Calculated properties

compound & symmetry & case & experimental value & method & remark & E$_{form}$ [eV/atom] \\
\hline
Li2InBS4 & Aem2 & - & - & DFT-r2SCAN & - & -0.98 \\
GeIn$_2$La$_2$ & Cmcm & - & - & MACE-MPA-0 (machine-learned potential) & - & -0.61 \\
MnNbO$_6$Sr$_2$ & Fm$\bar{3}$m & I4/mmm starting geometry & - & DFT-r2SCAN & doubtful: the cell's symmetry or starting geometry may have kept it from a lower structure & -3.00 \\
AsBiCdO$_5$ & P$\bar{1}$ & - & - & DFT-PBEsol & - & -1.35 \\
Bi$_2$GeSb$_2$Te$_7$ & P3m1 & - & - & rev-vdW-DF2 & - & -0.16 \\
Bi$_2$SSb$_2$Te$_5$ & - & 2D sheet & - & SevenNet-0 (machine-learned potential) & - & -0.23 \\
HfZrMo2N4 & P3m1 & - & - & rev-vdW-DF2 & - & -0.87 \\
VAu4 & C2/m & - & - & PET-OMat-S (machine-learned potential) & - & -0.03 \\
In$_5$Lu$_4$Sc & P4/mmm & - & - & DFT-r2SCAN & - & -0.51 \\
alpha-lead(II) oxide & P4/nmm & - & formation enthalpy = -219 kJ/mol (litharge, 298 K) & r²SCAN+rVV10 & - & -1.30 \\
ZnBi2O6 & Pnnm & - & - & SCAN & doubtful: it includes the strain energy of another functional's geometry & -0.95 \\
GeIn$_2$Se$_4$Sn & P2/m & - & - & PET-OMat-S (machine-learned potential) & - & -0.37 \\